crystal & space group & case & theory & defect formation enthalpy ΔH$_{f}$ [eV] \\
\hline
rhombohedral La$_{7}$Al$_{8}$ThO$_{24}$ (lanthanum aluminum thorium oxide) & No. 155 & neutral oxygen-site vacancy (V$_\text{O}$), O-rich conditions & DFT (r2SCAN) & 6.68 \\
cubic Mg$_{21}$Ti$_{6}$O$_{26}$ (magnesium titanium oxide) & No. 225 & neutral oxygen-site vacancy (V$_\text{O}$), O-rich conditions & DFT (r2SCAN) & 7.02 \\
monoclinic CuAlGe$_{2}$P$_{4}$ & No. 7 & neutral copper-site vacancy (V$_\text{Cu}$), Cu-rich conditions & DFT (r2SCAN) & 1.63 \\
orthorhombic SrSnTe$_{2}$ (strontium tin telluride) & No. 31 & neutral strontium-site vacancy (V$_\text{Sr}$), Sr-rich conditions & DFT (r2SCAN) & 4.90 \\